Q: What does r²SCAN give for W substituting for Nb in tantalum niobium nitride Ta5Nb2N7 (space group P-6m2) (16.7% W substitution)?
A: The lattice constant a is 2.936 Å, the unit-cell parameter c is 20.16 Å, the avg. dopant–NN distance (6 neighbors) is 2.200 Å and the relative change in volume per atom is -0.368 %.

Q: What does r²SCAN give for Ba substituting for Rb (9-fold site) in RbBr4 (space group P1) (1 in 6)?
A: The lattice constant a is 5.735 Å, the b-axis lattice constant is 7.385 Å, the unit-cell parameter c is 9.199 Å, the avg. dopant–NN distance (9 neighbors) is 3.477 Å and the relative change in volume per atom is -0.744 %.

Task: estimate the r²SCAN result for Mg substituting for Hg in HgTe (space group P3221) (1 in 12).
Answer: lattice constant a 4.611 Å, unit-cell parameter c 10.44 Å, avg. dopant–NN distance (2 neighbors) 2.797 Å and relative change in volume per atom -0.977 %

Task: estimate the r²SCAN result for Mg substituting for Zn in chalcopyrite ZnSnAs2 (1 out of 8).
Answer: lattice constant a 5.895 Å, unit-cell parameter c 11.78 Å, avg. dopant–NN distance (4 neighbors) 2.577 Å and relative change in volume per atom 1.138 %